First-principles data

Q: What does ωB97X-D3(BJ) give for the post-abstraction complex for TiBr4 + H → TiBr3 + HBr (gas phase) (S = 1/2)?
A: The Ti-Br distance (bond that the reaction breaks) is 2.63 Å, the Ti-Br Mayer bond order (bond that the reaction breaks) is 0.46, the H-Br distance (bond that the reaction forms) is 1.43 Å and the H-Br Mayer bond order (bond that the reaction forms) is 0.92.

Task: estimate the r2SCAN + harmonic transition-state theory result for V_O near the a-ZrO2/a-SiO2 interface (0.3 Å into the amorphous ZrO2 from interface 1, total charge 0, reaction: the O vacancy + H2 → 2 H on its cations) (remark: one path at one site in one model; the H2 is bound to the site; may include a change elsewhere in the stack; only H's modes are counted; no tunnelling; not checked against measurements).
Answer: kinetic isotope effect on the reverse rate, hydrogen over deuterium (at 125 °C) 2.0 and kinetic isotope effect on the reverse rate, hydrogen over deuterium (at 400 °C) 1.6

Q: What does ωB97M-V/SMD//B3LYP-D4 give for the third transition state in the aqueous cleavage of the Si-N bond of Si(OH)3-N(SiH3)2 (a cluster model of silicon nitride) by HF with H3PO4 (3 further explicit waters, etchant at 1 mol/L, its parts already together, associative path; at this point: H transfer)?
A: The Si-N Wiberg bond order (bond to the leaving group) is 0.60, the intrinsic atomic orbital charge on the central Si is 1.88 e and the intrinsic atomic orbital charge on the leaving N is -1.23 e.

Q: What does B2GP-PLYP-D3(BJ)//ωB97X-D3(BJ) give for the gas-phase dissociative ionization e⁻ + SiI4 → SiI3⁺ + I + 2 e⁻ (remark: not checked against measurements)?
A: The thermochemical threshold energy at 0 K is 9.96 eV.